r2SCAN+rVV10 predicts that trigonal Sc5Li4Po6Te4 (space group P-3m1) has an E_f of -1.18 eV per atom.
DFT (PBE) gives orthorhombic PtLaBa (space group Cmcm) an E_f of -0.71 eV per atom.
r2SCAN+rVV10 predicts that rhombohedral TiZr3CsN5 (space group R3m) has an E_f of -1.65 eV per atom.
r2SCAN+rVV10 predicts that monoclinic AuBO3 (space group C2/c) has an E_f of -1.29 eV per atom.
r2SCAN+rVV10 gives monoclinic BiCuK6O2 (space group C2/m) an E_f of -0.92 eV per atom.
DFT (r2SCAN) gives hexagonal Co2Lu2I (space group P-6m2) an E_f of -0.55 eV per atom.
r2SCAN+U gives tetragonal VCrO5 (space group P4/n) an E_f of -2.01 eV per atom.
r2SCAN+rVV10 gives tetragonal Ga2Ra3O5Br2 (space group I4/mmm) an E_f of -2.41 eV per atom.